DFT results

We ran rev-vdW-DF2 on Ta3C [Immm] and found that its volume is 15 Å³ per atom.
We ran r²SCAN+rVV10 on the WBSe3(0001) surface [R-3m] and found that its ionization potential is 5.2 eV.
We ran optB86b-vdW on PtPd2 [Pnma] and found that its density is 15.03 g/cm³, its energy above competing phases is 6 meV/atom and its states at Fermi level is 2.11 per eV per atom.
When Zn13Sb8As2 [C2] is calculated with r2SCAN, the bulk modulus is 50 GPa.